DFT results

Calculations on Fe incorporated on the Ga sublattice adjacent to an interstitial Li atom in gallium nitride (GaN) (charge 0, spin 2, about Cs symmetry, nucleus: Ga with 4 N at 1.92 to 1.95 Å, 3.01 Å from the atom with the most spin) with DD-PBE0 on HSE06 geometries yield a quadrupole coupling eQVzz/h of ⁶⁹Ga of -6.85 MHz and a net spin on the atom (in its Voronoi cell) of 0.008 electrons.